Formula; Case; Functional; Remark; ¹⁷O quadrupole coupling C_Q (eQV_zz/h) [MHz]
amorphous gallium zinc oxide with an atomic Ga:Zn ratio of 1:5; O atom (bonded to 2 Ga and 1 Zn at 1.84 to 1.95 Å), defect-free, melt-quenched sample 5; r²SCAN with semicore states; "such values missed their lab check; a learned potential made the glass"; 4.09